alpha-cristobalite SiO₂ (101) surface carrying 4.9 × 10¹⁴ single silanols/cm², band of the O-H stretch of OH bonded to Si (the higher in wavenumber of 2 such; one mode per cell) at the reacting site after the step Y-O-H* + HfCl4 → Y-O-HfCl3* + HCl (earlier: YCp3 binds at O-H and loses Cp as CpH, then H2O replaces the grafted group's Cp with OH, releasing CpH (twice)), 1.6 nm² cell by PBEsol (remark: another conformer than in r2SCAN+rVV10; one OH had gained or lost an atom beforehand, which the equation doesn't show; the product may have lower forms) => mean length of the stretching bonds 0.970 Å
otherwise H-saturated Si(110) surface, band of the antisymmetric Ga-Cl stretch of Cl bonded to Ga (one mode per cell) at the reacting site after the step GaCl3(g) → GaCl2* + Cl* (at two bonded surface atoms (bare Si and bare Si)), 1.3 nm² cell by rev-vdW-DF2 (remark: the product may have lower forms) => mean length of the stretching bonds 2.164 Å
β-Si3N4(0001) with 6.0 NH2 and 6.0 NH per nm², band of the symmetric Si-N stretch of NH bonded to two Si (mixed with the motion of the slab's own bonds; one mode per cell) at the reacting site after the step N-H* + SiCl4 → N-SiCl3* + HCl, 1.5 nm² cell by rev-vdW-DF2 (remark: the product may have lower forms) => mean length of the stretching bonds 1.737 Å
pristine Ru(0001), band of the antisymmetric Ru-C stretch of CH2 bonded to three Ru (mixed with the twist of CH2 bonded to three Ru; the higher in wavenumber of 2 such; one mode per cell) at the reacting site after the step Me* → CH2* + H* (earlier: Me is adsorbed alone), 1.0 nm² cell by rev-vdW-DF2 (remark: the product may have lower forms) => mean length of the stretching bonds 2.074 Å
a-InGaZnO₄ (6.9 OH/nm²), band of the antisymmetric Zn-O stretch of O bonded to Al and two Zn (one mode per cell) at the reacting site after the step O-AlCl2* + H2O → O-AlCl(OH)* + HCl (earlier: AlCl3 monomer binds at O-H and loses Cl as HCl), 1.2 nm² cell by PBEsol (remark: one small patch, and a learned potential made the glass; the product may have lower forms) => mean length of the stretching bonds 1.934 Å
Ir(111), with a quarter layer of O in fcc hollows (2×2), band of the C-C stretch of CH bonded to two C and Pt (mixed with the bend of CH bonded to two C and Pt; the higher in wavenumber of 2 such; one mode per cell) at the reacting site after the step Pt(MeCp)Me3 → C9H15Pt* + H* (Pt(MeCp)Me3 dissociates at a C-H bond of the ring's methyl), 1.0 nm² cell by rev-vdW-DF2 (remark: the product may have lower forms) => mean length of the stretching bonds 1.408 Å
hydroxylated m-HfO₂(1̄11) (2.3 terminal OH and 2.3 μ-OH per nm²), band of the antisymmetric Hf-O stretch of O bonded to four Hf (one mode per cell) at the reacting site before the step (O)2HfCl2* + H2O → (O)2HfCl(OH)* + HCl (earlier: HfCl4 binds at O-H and loses Cl as HCl, then the grafted group loses Cl as HCl to another O-H), 1.3 nm² cell by r2SCAN+rVV10 => mean length of the stretching bonds 2.108 Å, Cartesian force constant between the bond's two atoms (along the bond) 6.9 eV/Å²